- (10-11)-oriented Pt2CoO6 surface in P-31m, 12.0 Å film: DFT-HSE06 max. atomic spin moment ms 3.101 μ_B
- Al11RhLa in P-1, neutral V_Al (next to 8 Al and 2 Rh), 26-atom cell: vdW-DF-cx average DOS within approximately ±0.4 eV of the Fermi level 0.401 states/eV per atom
- CoZrHfAs in P2_1/m: PET-OMat-S (machine-learned potential) Voigt–Reuss–Hill shear modulus 70.77 GPa, Hill-averaged Young's modulus 181.7 GPa, ν_VRH 0.284, longitudinal sound speed in the polycrystalline material 4.952 km/s, polycrystalline transverse sound velocity 2.721 km/s, elastic Debye temperature θD 347.6 K
- (100)-oriented ZnMg2O3 surface in Cmc2_1, 4.9 Å film: TASK electron affinity χ 0.8 eV